Computed values

With r2SCAN, we obtain for the Σ57 (774)[1-10] symmetric tilt grain boundary in bcc W a min. W-W interatomic distance, d_min of 2.46 angstrom.